NaInRbKCl₆ in F4̄3m, on the lattice of KRbInCuCl6
functional: DFT-r2SCAN
average nearest-neighbor distance: 2.698 Å
mean Na-site bond distance (CN = 6): 2.562 Å